LaBrI2 in Cmcm, sheet, 1 layer by LDA => EA 4.0 eV
PtZrSe4 in C2/m, No. 12, free-standing 2D crystal, 1 layer by r2SCAN+D3(BJ) => EA 4.6 eV